DFT results

compound	case	method	remark	result
SiHOC(CH3)(CHC(CH3)(O))(a) → SiOC(CH3)(CHC(CH3)(O))(a) + H(a) on ruthenium(10-15)	-	optB88-vdW//rev-vdW-DF2	not checked against measurements; a bond is so stretched that an adsorbate may be little more than its pieces	ΔrE for separately adsorbed species -0.70 eV
pristine Mo(110)	reaction MoO2Cl2 → MoOCl2* + O* at a full inhibitor layer of 3-hexyne (bound by hexyne → C6H9* + ½ H2; 3.3 per nm²), 1.54 nm² of surface per supercell	optB88-vdW//r²SCAN+rVV10	not checked against measurements; other bonds change too	energy of the adsorbed products relative to the separated reactants -2.33 eV